r²SCAN molecular dynamics gives the recoil ejection of O from the surface of chlorinated m-HfO2(-111) with 2.3 on-top Cl and 6.9 bridge-site Cl per nm² (kick 50° from the outward normal at a random open azimuth to the O atom, which has 3 O-Hf bonds to the surface and lies 2.20 Å below the highest atom, 1.31 nm² cell at 0 K, one trajectory after a recoil of 14.02 eV) (remark: may be off, as the trajectory didn't conserve energy well) a strongest attractive force pulling the oxygen atom back towards the surface of 5.74 eV/Å, a height gained by the oxygen atom at the force maximum of 1.09 Å, an angle between the flight direction and the surface normal as the O comes clear of 60 deg, a surface-parallel component of the O kinetic energy at escape of 1.47 eV, a slab KE as O clears the surface of 1.62 eV and a maximum slab-atom displacement d_max as the O clears the surface of 0.90 Å.